Simulation summary

| Formula | Space group | Case | Functional | Remark | Result |
|---|---|---|---|---|---|
| monoclinic zirconium(IV) oxide | P2₁/c, monoclinic | Sr–vacancy defect pair (Sr_Zr–V_O), charge -1, spin 1/2, on the O site with 3 Zr at a mean 2.09 Å, about C1 symmetry, nucleus: Zr with 6 O at 2.07 to 2.18 Å, with the most spin | HSE06 | hardly checked against measurements for such a metal; the orbital term is left out, and may be large; the isotropic part lacks core polarization | ⁹¹Zr dipolar hyperfine term T (A∥ = a_iso + 2T) -15.0 MHz |
| Ti substituting for Mo at the coincidence interface of tetragonal MoSi2(110) with Ti-terminated TiN(111) | - | 1 solute per 0.71 nm², 4:9 surface unit cell match, twist angle 0.1°, TiN strain 0.9% and 0.6% | r2SCAN | not checked against measurements; an idealized interface, with no sites tried inside the TiN; may not be fully relaxed; the conductor would break within itself first | bulk-to-surface segregation energy (substitutional in MoSi₂ to the TiN fracture face, negative when the surface is preferred) 1.76 eV |
| amorphous multicomponent oxide with In, Ga and Zn cations in a mole ratio of 3:1:1 | - | O atom (bonded to 4 In; 2.62 Å from the defect) at interstitial H (charge +1; as a hydroxyl; nearest metals In at 2.6 Å, Ga at 2.7 Å, In at 2.7 Å, In at 2.9 Å and In at 3.0 Å) | LAK on r2SCAN geometries | such values missed their lab check; a learned potential made the glass | C_Q(¹⁷O) -3.14 MHz |
| zinc-blende gallium monoarsenide | F4̄3m, cubic | Sn–Zn defect pair (Sn_Ga–Zn_Ga), charge 0, atom: Sn with 4 As at 2.58 to 2.61 Å, part of the defect | PBEsol ΔSCF on r2SCAN geometries | such values missed their lab check, which had only other elements; one k-point can split like atoms by about 0.3 eV | Sn 3d XPS chemical shift vs. Sn on the Ga site (q = +1) -0.26 eV |
| isolated Ti adatom at the A step of stepped Co(0001) (square microfacet) | - | - | transition-state theory on r2SCAN+rVV10 with RPBE's prefactor | this method missed its lab check on barriers; the prefactor is assumed, and may be tenfold off | hopping rate per path for step descent at 25 °C 0.030 s⁻¹; hopping rate per path for step descent at 100 °C 19 s⁻¹; hopping rate per path for step descent at 250 °C 29000 s⁻¹; hopping rate per path for step descent at 400 °C 1.7e+06 s⁻¹ |
| bare Cu(100) | - | surface Cu atom (bonded to 8 Cu, and to S of the adsorbate; 0.1 Å above the adsorbate-free surface's top heavy atom; one of 2 alike) beside intact adsorbed EtSH, coverage 0.99 per nm² | r2SCAN on r2SCAN+rVV10 geometries | - | ground-state QTAIM charge of Cu 0.10 e; Bader charge on Cu in the core-hole state, including the charge of the hole 0.58 e; max–min spread in initial-state Cu 2p3/2 chemical shifts among like atoms 0.06 eV |
| wurtzite aluminium nitride | - | Ge–Si defect pair (Ge_Al–Si_Al), charge -1, spin 1/2, about Cs symmetry, nucleus: N with 4 Al at 1.87 to 1.91 Å, 3.39 Å from the atom with the most spin, mean of 2 alike | PBEsol on HSE06 geometries | this charge is never the stable one | isotropic ¹⁴N hfcc 9.85 MHz; dipolar hyperfine coupling T of ¹⁴N (A∥ = A_iso + 2T) 0.98 MHz; ¹⁴N NQCC -0.14 MHz; spin density integrated over the atom's Voronoi cell 0.032 electrons |
| Sr/W-codoped HfO₂ in the antipolar Pbca phase, 3.12 cation% Sr and 3.12 cation% W | - | fully relaxed, single Hf₃₀SrWO₆₄ SQS | HSE06 on r2SCAN+rVV10 geometries | not checked against measurements | energy above the polar orthorhombic phase (Pca2_1) -13.3 meV per formula unit |
| TiSi₂O₆ (amorphous) | - | one Ne atom, at one cell's bottleneck, in a ring of 3 Ti, 3 Si and 6 O atoms, centred 2.17 Å from the nearest atom of the undisturbed glass, closest contact Ne to O 2.45 Å | transition-state theory on r2SCAN+rVV10 | not checked against measurements; a learned potential made the glass; uncertain by an order of magnitude or more; a real film may be far more permeable | log10 of that cell's dilute-gas permeability in mol/(m s Pa) at 25 °C -21.5; log10 of that cell's dilute-gas permeability in mol/(m s Pa) at 200 °C -18.7; log10 of that cell's dilute-gas permeability in mol/(m s Pa) at 400 °C -17.2; log10 of that cell's dilute-gas permeability in mol/(m s Pa) at 900 °C -15.7 |
| non-crystalline In-Ga oxide of metal composition In:Ga = 1:5 | - | O atom (bonded to 2 In and 1 Ga at 1.84 to 2.23 Å), pristine, quenched model 6 | r2SCAN | such values missed their lab check; a learned potential made the glass | C_Q(¹⁷O) 6.09 MHz; asymmetry parameter η of the electric field gradient tensor 0.33 |
| amorphous InGaZnO4 (cooled at 3 K/ps) | - | O atom (bonded to 3 In and 1 Ga at 1.80 to 2.52 Å), defect-free, quenched sample 6 | HSE06 on r2SCAN geometries | such values missed their lab check; a learned potential made the glass; the sign means little, as η is near 1 | C_Q(¹⁷O) -2.40 MHz |
| PtAl₂ (platinum dialuminide) | Fm3̄m, cubic | fluorite structure, (111)[1̄1̄2] shear, other stress components relaxed | r2SCAN | past the first instability in r2SCAN | Al–Al distance for the most elongated Al–Al neighbor pair under 10.5% shear strain 3.246 Å; Al–Al distance for the most elongated Al–Al neighbor pair under 11.8% shear strain 3.293 Å; Al–Al distance for the most elongated Al–Al neighbor pair under 12.9% shear strain 3.333 Å; Al–Al distance for the most elongated Al–Al neighbor pair under 14% shear strain 3.374 Å; Al–Al distance for the most elongated Al–Al neighbor pair under 17.5% shear strain 3.515 Å |
| non-crystalline SiO₂ with 4.1 surface OH per nm² | - | reaction O-H* + O-GeH3* → (O)2GeH2* + H2 (later ligand exchange; following O-H* + Ge2H6 → O-GeH3* + GeH4; the grafted Ge is bonded to one O of the surface; GeH3 = germyl), A = 1.45 nm² per surface cell | rev-vdW-DF2//r2SCAN+rVV10 | not checked against measurements; one patch of a glass that a learned potential made | reaction energy to the separated products at the best site found 0.11 eV |
| Pd_6/c-TaN(100) (clean surface, distorted cubic substrate) | - | most favorable stacked or standing-up configuration | PBEsol | a soft, vacancy-free slab, unlike the real crystal | minimum Pd-Pd interatomic distance in the cluster 2.61 Å; nearest-neighbor distance to a surface N atom 2.09 Å; cluster charge by Bader (QTAIM) partitioning -1.66 e; total Hirshfeld spin moment of the cluster 0.0 μ_B; adhesion energy relative to the free cluster frozen in its supported geometry (positive = bound) 12.52 eV |
| RhCl3 adsorbed on Al/Rh-terminated RhAl(110) precovered with 15.8 Rh per nm² | - | 1.01 nm² cell | rev-vdW-DF2 | the surface itself rearranges; it may split as it lands | Bader charge on the adsorbate (net) -0.73 e; work function shift upon adsorption 0.10 eV; highest-frequency harmonic mode of the adsorbate 294 cm-1 |
| clean (010)-oriented β-Ga₂O₃ surface | - | etch step CH2F2(g) → CH2F (on 1 O) + F (on 2 Ga), with the surface's O-Ga formed (CH2F2 breaking its C-F bond), simulation cell of 1.37 nm² | r2SCAN+rVV10 | the surface is metastable, as it has a lower form | ΔE_ZPE, adsorbed reactant to TS -0.03 eV; ZPE correction to the transition-state energy relative to the separated reactants 0.02 eV; ΔE_ZPE of adsorption into the pre-reaction state 0.05 eV; ZPE(product) − ZPE(separated reactants) 0.05 eV |